Calculated properties

InGaZnO4 (P2/m), Sn–N complex (SnGa–NO), with its cations ordered, on the O site with 2 Ga + 2 Zn neighbours at a mean 2.03 Å, net spin 1 μB at charge +1 and 0 μB at charge 0, in a metastable form at charge 0 by HISS + one-dimensional multiphonon theory with HSE06 coupling (remark: other routes probably dominate; depends on where the coupling is taken; such values missed their lab check badly, and real capture can be far faster) -> direct multiphonon-emission cross section for conduction-band electron capture at 300 K, q = +1 6.7e-16 cm²
wurtzite GaN, N–Sc complex (N_i–Sc_Ga), net spin 1 μB at charge 0 and 0 μB at charge -1 by HSE06 + one-dimensional multiphonon theory (remark: such values missed their lab check badly, and real capture can be far faster) -> direct multiphonon-emission cross section for conduction-band electron capture at 300 K, q = 0 7.4e-15 cm², direct multiphonon-emission cross section for conduction-band electron capture at 150 K, q = 0 1.2e-14 cm², direct multiphonon-emission cross section for conduction-band electron capture at 450 K, q = 0 5.3e-15 cm², direct multiphonon electron capture coefficient at 300 K for the defect in charge state 0 1.9e-07 cm³/s, Eσ for electron capture near 300 K, initial charge state q = 0 -0.02 eV
diamond cubic Si, Bi–Bi complex (BiSi–BiSi), net spin 0 μB at charge +2 and 1 μB at charge +1 by HISS + one-dimensional multiphonon theory with HSE06 coupling (remark: one charge is never the lowest (negative U); the pair isn't bound at some charges; from an extrapolated curve; other routes probably dominate; such values missed their lab check badly, and real capture can be far faster) -> direct multiphonon-emission cross section for conduction-band electron capture at 300 K, q = +2 1.2e-23 cm²
bixbyite In2O3 (Ia-3), Tc on the In site (TcIn), on the In site with 6 O neighbours at a mean 2.19 Å, net spin 2 μB at charge +2 and 3 μB at charge +1, in a metastable form at charge +1 by HISS + one-dimensional multiphonon theory with HSE06 coupling (remark: other routes probably dominate; such values missed their lab check badly, and real capture can be far faster) -> direct multiphonon-emission cross section for conduction-band electron capture at 300 K, q = +2 4.4e-18 cm²
zincblende GaAs (F-43m), vacancy–Se complex (VAs–SeAs), net spin 0 μB at charge 0 and 1 μB at charge -1 by r²SCAN + one-dimensional multiphonon theory with HSE06 coupling (remark: one charge is never the lowest (negative U); the same atoms are lower as another defect; it has rearranged away from the named sites; one vibration describes it poorly; depends on where the coupling is taken; such values missed their lab check badly, and real capture can be far faster) -> direct multiphonon-emission cross section for conduction-band electron capture at 300 K, q = 0 6.1e-22 cm²
m-HfO2, Sn–C complex (SnHf–CO), on the O site with 3 Hf neighbours at a mean 2.08 Å, net spin 1 μB at charge +3 and 0 μB at charge +2 by DD-r²SCAN + one-dimensional multiphonon theory with HSE06 coupling (remark: it has rearranged away from the named sites; one charge is never the lowest (negative U); other routes probably dominate; such values missed their lab check badly, and real capture can be far faster) -> direct multiphonon-emission cross section for conduction-band electron capture at 300 K, q = +3 3.2e-24 cm²
4H-SiC, interstitial Ru atom (Ru_i), net spin 0 μB at charge +2 and 1 μB at charge +1 by HSE06 + one-dimensional multiphonon theory (remark: the carrier changes its orbital on the way; from an extrapolated curve; other routes probably dominate; such values missed their lab check badly, and real capture can be far faster) -> direct multiphonon-emission cross section for conduction-band electron capture at 300 K, q = +2 8.9e-16 cm², direct multiphonon-emission cross section for conduction-band electron capture at 150 K, q = +2 1.2e-15 cm², direct multiphonon-emission cross section for conduction-band electron capture at 450 K, q = +2 1.1e-15 cm², direct multiphonon electron capture coefficient at 300 K for the defect in charge state +2 1.8e-08 cm³/s, Eσ for electron capture near 300 K, initial charge state q = +2 0.00 eV
beta-Ga2O3, vacancy–C complex (VO–CO), on the O site with 3 Ga neighbours at a mean 1.91 Å and the O site with 4 Ga neighbours at a mean 2.01 Å, net spin 1 μB at charge +1 and 0 μB at charge 0, in a metastable form at charge 0 by r²SCAN + one-dimensional multiphonon theory with HSE06 coupling (remark: one charge is never the lowest (negative U); a lower electronic state was found; the host also self-traps holes; from an extrapolated curve; such values missed their lab check badly, and real capture can be far faster) -> direct non-radiative multiphonon capture cross-section for holes at 300 K, defect initially in charge state 0 1.2e-19 cm²
α-Al2O3 (R-3c), interstitial W atom (W_i), net spin 2 μB at charge +2 and 1 μB at charge +1 by DD-r²SCAN + one-dimensional multiphonon theory with HSE06 coupling (remark: from an extrapolated curve; other routes probably dominate; depends on where the coupling is taken; such values missed their lab check badly, and real capture can be far faster) -> direct multiphonon-emission cross section for conduction-band electron capture at 300 K, q = +2 8e-22 cm²